Computed values

r²SCAN gives O₁₀Ta₃V (Pm, #6) (-1% [100] uniaxial strain) a strain energy per atom of 1.248 meV/atom and a stress along the uniaxial loading direction (positive for tension) of -2.930 GPa.
SevenNet-l3i5 (machine-learned potential) gives Au₂CoNiSn₄ (C2/m, #12) (biaxially strained by -1.5% in the (001) plane) a strain energy per atom of 2.581 meV/atom and a mean biaxial stress (tension positive) of -1.383 GPa.
rev-vdW-DF2 gives MoNbSe₂Te₂ (P6̄m2, #187) (+2% biaxial (0001) strain at constant perpendicular cell length) (remark: doubtful) a strain energy per atom of 9.148 meV/atom.
PET-OMAD-S (machine-learned potential) gives N₃TiVZr (P3m1, #156) (-0.8% [11̄00] uniaxial strain) a strain energy per atom of 0.538 meV/atom and a stress along the uniaxial loading direction (positive for tension) of -2.186 GPa.
GGA-PBEsol predicts that wurtzite BeO (P63mc) (+0.8% uniaxial strain along [0001]) has a strain energy per atom of 0.541 meV/atom and a stress along the uniaxial loading direction (positive for tension) of 3.537 GPa.
GFN1-xTB (tight binding) gives α-Ti (P63/mmc) (-0.8% biaxial strain in the (0001) plane) a strain energy per atom of 1.638 meV/atom and a mean biaxial stress (tension positive) of -2.206 GPa.
PET-OMat-S+D3(BJ) (machine-learned potential) gives CdCl2-type magnesium chloride (biaxially strained by +3% in the (0001) plane) a strain energy per atom of 9.877 meV/atom and a mean biaxial stress (tension positive) of 2.307 GPa.
GGA-PBEsol gives SnSi5C6 (P3m1) (-3.6% biaxial strain in the (10-10) plane) a strain energy per atom of 47.73 meV/atom and a mean biaxial stress (tension positive) of -19.73 GPa.
GGA-PBEsol gives Cr₂MoSi₆ (C222, #21) (biaxially strained by -0.5% in the (010) plane) a strain energy per atom of 1.062 meV/atom and a mean biaxial stress (tension positive) of -2.538 GPa.
r²SCAN predicts that GeSi (R3m, #160) (biaxially strained by +0.5% in the (0001) plane) has a strain energy per atom of 0.681 meV/atom and a mean biaxial stress (tension positive) of 1.015 GPa.
rigid-ion Morse (force field) predicts that GeO₈Ti₃ (P312, #149) (-1.5% [0001] uniaxial strain) (remark: doubtful) has a strain energy per atom of 1.770 meV/atom and a stress along the uniaxial loading direction (positive for tension) of -1.680 GPa.
PET-MAD-S 1.6 (machine-learned potential) gives Ti₂W₃ (Fmmm, #69) (biaxially strained by -2.25% in the (010) plane) a strain energy per atom of 15.28 meV/atom and a mean biaxial stress (tension positive) of -7.145 GPa.
RPBE predicts that beta-silicon nitride (biaxially strained by -1.6% in the (101̄0) plane) has a strain energy per atom of 7.978 meV/atom and a mean biaxial stress (tension positive) of -7.586 GPa.
GGA-PBEsol gives Cu2ZnSnS4 (I-4) (+3% shear strain between [001] and [110]) a strain energy per atom of 2.392 meV/atom and a shearing stress of 1.306 GPa.
LDA gives Pb₂S₂SeSn (Imm2, #44) (+1% [100] uniaxial strain) a strain energy per atom of 0.537 meV/atom and a stress along the uniaxial loading direction (positive for tension) of 0.697 GPa.
GGA-PBE gives Ga₉In₂N₁₂Y (P1, #1) (biaxially strained by +1.5% in the (010) plane) a strain energy per atom of 4.972 meV/atom and a mean biaxial stress (tension positive) of 4.047 GPa.